Crystal	Space group	System	Method	Result
Ti2PSb	No. 194	-	LDA+SOC	density of states within about 0.2 eV of the Fermi energy 0.335 states/eV per atom
ZrSnSe2S2	No. 81	+1.6% (110) biaxial strain	GLLB-SC	electron band mass 0.63 mₑ
cesium rhenium fluoride (Cs2ReF6)	No. 164	+1.5% (0001) biaxial strain	B3LYP	highest spin moment of any atom 1.552 μ_B
Fe2Pd2Ni3 intermetallic	No. 12	-	PET-OMat-S (machine-learned potential)	ΔEf -0.02 eV per atom